GaAs, Cr substituting for Ga, charge -1, spin 2, about Cs symmetry, nucleus: As with 3 Ga at 2.41 to 2.43 Å and 1 Cr at 2.51 Å, 2.51 Å from the atom with the most spin
functional: r2SCAN on HSE06 geometries
eQV_zz/h at the ⁷⁵As nucleus: -95.3 MHz
spin-up minus spin-down electron count in the atom's Voronoi cell: -0.006 electrons